{"formula": "AlN (aluminum nitride)", "case": "silver incorporated on the aluminum sublattice, charge state +1, 3 unpaired electrons, free-carrier scattering neglected, defect concentration 1 × 10²⁰ cm⁻³", "xc": "PBEsol (partly with r2SCAN force constants) + T-matrix and Boltzmann transport", "remark": "the same calculation in r2SCAN missed its lab check on dopants that give free carriers; the defect's scattering is probably a little low; leaves out scattering by the defect's spin or reorientation; from a small supercell, whose images affect the defect strongly", "defect contribution to the mean phonon scattering rate at 2 THz [ns⁻¹]": 5.9, "defect contribution to the mean phonon scattering rate at 3 THz [ns⁻¹]": 560, "defect contribution to the mean phonon scattering rate at 4 THz [ns⁻¹]": 99, "defect contribution to the mean phonon scattering rate at 6 THz [ns⁻¹]": 66, "defect contribution to the mean phonon scattering rate at 8 THz [ns⁻¹]": 110, "defect contribution to the mean phonon scattering rate at 12 THz [ns⁻¹]": 150}
{"formula": "InN (indium nitride)", "case": "nitrogen vacancies, charge state +1, free-carrier scattering neglected, defect concentration 1 × 10²⁰ cm⁻³", "xc": "HSE06 (partly with r2SCAN force constants) + T-matrix and Boltzmann transport", "remark": "the same calculation in r2SCAN missed its lab check on dopants that give free carriers; the defect's scattering is probably a little low; a lower structure may have been missed; this charge state may not be the stable one", "defect contribution to the mean phonon scattering rate at 0.5 THz [ns⁻¹]": 0.041, "defect contribution to the mean phonon scattering rate at 1 THz [ns⁻¹]": 1.2, "defect contribution to the mean phonon scattering rate at 1.5 THz [ns⁻¹]": 100, "defect contribution to the mean phonon scattering rate at 2 THz [ns⁻¹]": 93, "defect contribution to the mean phonon scattering rate at 3 THz [ns⁻¹]": 52, "defect contribution to the mean phonon scattering rate at 4 THz [ns⁻¹]": 61}
{"formula": "GaN (gallium nitride)", "case": "zinc interstitial, uncharged defects, concentration 1×10^20 cm^-3", "xc": "HSE06 (partly with r2SCAN force constants) + T-matrix and Boltzmann transport", "remark": "the same calculation in r2SCAN missed its lab check", "defect contribution to the mean phonon scattering rate at 1 THz [ns⁻¹]": 0.12, "defect contribution to the mean phonon scattering rate at 1.5 THz [ns⁻¹]": 0.78, "defect contribution to the mean phonon scattering rate at 2 THz [ns⁻¹]": 3.7, "defect contribution to the mean phonon scattering rate at 3 THz [ns⁻¹]": 130, "defect contribution to the mean phonon scattering rate at 4 THz [ns⁻¹]": 120, "defect contribution to the mean phonon scattering rate at 6 THz [ns⁻¹]": 100}
{"formula": "ZnO (zinc oxide)", "case": "rhodium incorporated on the zinc sublattice, neutral charge state, spin moment 3 μB, defect density 1×10²⁰ cm⁻³", "xc": "r2SCAN + T-matrix and Boltzmann transport", "remark": "this method missed its lab check; leaves out scattering by the defect's spin or reorientation", "defect contribution to the mean phonon scattering rate at 1.5 THz [ns⁻¹]": 32, "defect contribution to the mean phonon scattering rate at 2 THz [ns⁻¹]": 120, "defect contribution to the mean phonon scattering rate at 3 THz [ns⁻¹]": 36, "defect contribution to the mean phonon scattering rate at 4 THz [ns⁻¹]": 39}
{"formula": "zincblende Ge0.5Si0.5", "sg": "F-43m, No. 216", "case": "erbium incorporated on the germanium sublattice, ordered structure, charge state +1, off-center Er, free-carrier scattering neglected, defect concentration 1 × 10²⁰ cm⁻³", "xc": "r2SCAN + T-matrix and Boltzmann transport", "remark": "this method missed its lab check on dopants that give free carriers; the real, disordered material conducts heat much less well; sensitive to a small gap between the defect's levels", "defect contribution to the mean phonon scattering rate at 0.5 THz [ns⁻¹]": 0.096, "defect contribution to the mean phonon scattering rate at 1 THz [ns⁻¹]": 2.8, "defect contribution to the mean phonon scattering rate at 1.5 THz [ns⁻¹]": 160, "defect contribution to the mean phonon scattering rate at 2 THz [ns⁻¹]": 82, "defect contribution to the mean phonon scattering rate at 3 THz [ns⁻¹]": 130, "defect contribution to the mean phonon scattering rate at 4 THz [ns⁻¹]": 110}
{"formula": "zinc-blende GaAs", "sg": "F-43m", "case": "Sn on As's site, charge +1, 2 unpaired electrons, no free-carrier scattering, 1e20 defects/cm³", "xc": "PBEsol (partly with r2SCAN force constants) + T-matrix and Boltzmann transport", "remark": "the same calculation in r2SCAN missed its lab check on dopants that give free carriers; the defect's scattering is probably a little low; leaves out scattering by the defect's spin or reorientation; rough, as its electronic state depends on the k-points", "defect contribution to the mean phonon scattering rate at 0.5 THz [ns⁻¹]": 0.077, "defect contribution to the mean phonon scattering rate at 1 THz [ns⁻¹]": 1.8, "defect contribution to the mean phonon scattering rate at 1.5 THz [ns⁻¹]": 40, "defect contribution to the mean phonon scattering rate at 2 THz [ns⁻¹]": 81, "defect contribution to the mean phonon scattering rate at 3 THz [ns⁻¹]": 71, "defect contribution to the mean phonon scattering rate at 4 THz [ns⁻¹]": 16}